First-principles data

| compound | symmetry | functional | result |
|---|---|---|---|
| Fr2NbSeI4Cl | I4mm, No. 107 | r2SCAN | Γ-point frequency of the computational cell's topmost phonon branch 343.3 cm-1; ΔE_mix vs. I4mm Fr2NbSeCl5 and I4mm Fr2NbSeI5 15.07 meV per atom |
| CaGa2O4 | Fd-3m, No. 227 | PBEsol | Γ-point frequency of the computational cell's topmost phonon branch 685.7 cm-1; isotropic Poisson ratio (VRH) 0.381 |